First-principles data

1. CaPdN (space group P4/mmm): PBEsol+DMFT largest lasting magnetic moment of any d shell in the paramagnetic regime 0.059 μB, largest equal-time local magnetic moment of any d shell 0.814 μB, QP mass enhancement 1.057
2. CoNi5 (space group Cmmm): PBEsol+DMFT largest lasting magnetic moment of any d shell in the paramagnetic regime 1.369 μB, largest equal-time local magnetic moment of any d shell 1.782 μB, QP mass enhancement 2.675
3. KNaLiVTe4 (space group I-4): PBEsol+DMFT largest lasting magnetic moment of any d shell in the paramagnetic regime 0.030 μB, largest equal-time local magnetic moment of any d shell 1.800 μB
4. Fe4BiAs (space group Imma): PBEsol+DMFT largest lasting magnetic moment of any d shell in the paramagnetic regime 2.520 μB, largest equal-time local magnetic moment of any d shell 2.726 μB
5. CaNiAlSi2 (space group I-4m2): PBEsol+DMFT largest lasting magnetic moment of any d shell in the paramagnetic regime 0.035 μB, largest equal-time local magnetic moment of any d shell 0.955 μB, QP mass enhancement 1.087
6. epsilon-Fe2N-type V2C: PBEsol+DMFT largest lasting magnetic moment of any d shell in the paramagnetic regime 0.134 μB, largest equal-time local magnetic moment of any d shell 1.789 μB, QP mass enhancement 1.231
7. HfTa2V3C6 (space group P4/mmm): PBEsol+DMFT largest lasting magnetic moment of any d shell in the paramagnetic regime 0.250 μB, largest equal-time local magnetic moment of any d shell 1.790 μB, QP mass enhancement 1.210
8. FeGa (space group Pm-3m), in the unit cell of FeAl: PBEsol+DMFT largest lasting magnetic moment of any d shell in the paramagnetic regime 0.678 μB, largest equal-time local magnetic moment of any d shell 1.808 μB, QP mass enhancement 1.821